Formula & Space group & System & Functional & Remark & Density of states within about 0.2 eV of the Fermi energy [states/eV per atom] \\
\hline
orthorhombic NaTaF$_{3}$ & Imma, orthorhombic & on the lattice of NaVF3 & PBEsol & doubtful: a missing or small moment may come from starting with too little spin, or none & 1.018 \\
orthorhombic CePtGa$_{2}$ & Cmcm, orthorhombic & - & PBEsol & doubtful: the average over energy may be far from the value at the Fermi level itself, and can even change the other way & 1.556 \\
orthorhombic PdPb$_{4}$ & Ccce, orthorhombic & - & PBEsol & doubtful & 0.393 \\
orthorhombic Hf$_{5}$C$_{4}$O & Immm, orthorhombic & - & r²SCAN+D3(BJ)-ATM & - & 0.168 \\